DFT results

## tetragonal BaNbO₂N (P4mm, tetragonal)
r2SCAN meta-GGA results
number of electrons in occupied 5p states per Ba atom: 5.9
mean energy of the filled barium 5p states measured from the valence band edge: -10.86 eV
number of electrons in occupied 4d states per Nb atom: 2.9
mean energy of the filled niobium 4d states measured from the valence band edge: -3.20 eV
number of electrons in occupied 2p states per O atom: 5.0
mean energy of the filled oxygen 2p states measured from the valence band edge: -2.84 eV

## triclinic C₂H₆KO₁₀P₂V₂ (P-1, triclinic)
r²SCAN+U+rVV10 results
number of electrons in occupied 3p states per K atom: 6.0
mean energy of the filled potassium 3p states measured from the valence band edge: -12.35 eV
number of electrons in occupied 3d states per V atom: 2.9
mean energy of the filled vanadium 3d states measured from the valence band edge: -3.90 eV
number of electrons in occupied 1s states per H atom: 0.6
mean energy of the filled hydrogen 1s states measured from the valence band edge: -6.37 eV

## cubic NbFeRhZn (F-43m, cubic)
r2SCAN meta-GGA results
number of electrons in occupied 4d states per Nb atom: 4.4
barycentre of the filled part of the Nb 4d band referenced to the Fermi energy: -2.72 eV
number of electrons in occupied 3d states per Fe atom: 6.9
barycentre of the filled part of the Fe 3d band referenced to the Fermi energy: -1.99 eV
number of electrons in occupied 4d states per Rh atom: 8.4
barycentre of the filled part of the Rh 4d band referenced to the Fermi energy: -3.14 eV

## orthorhombic YNi₄Ge (Cmmm, orthorhombic)
r2SCAN meta-GGA results
number of electrons in occupied 4p states per Ge atom: 3.2
barycentre of the filled part of the Ge 4p band referenced to the Fermi energy: -4.34 eV